Calculated properties

When ordered Mg<sub>0.5</sub>Zn<sub>0.5</sub>S [Pmc2<sub>1</sub>, orthorhombic] (uniaxially strained by -1.2% along [010]) is calculated with HSE06, the lattice parameter along the a axis is 3.940 angstrom, the lattice constant b is 6.727 angstrom, the c lattice constant is 6.395 angstrom, the ρ is 3.014 g/cm3, the mean nearest-neighbour distance is 2.370 angstrom and the minimum first-shell distance around S is 2.342 angstrom.

When YNiAl3 [Pnma] (+1.5% uniaxial strain along [010]) is calculated with PET-OMAD-S (machine-learned potential), the cell volume per atom is 17.2 A^3/atom.